DFT results

- Zn2SiS4 in No. 121: DFT-r2SCAN shear modulus 29 GPa, Young's modulus 73 GPa